- ordered Cd₀.₅Zn₀.₅Ga₂O₄ (space group F4̄3m): SevenNet-l3i5 (machine-learned potential) bulk modulus 164 GPa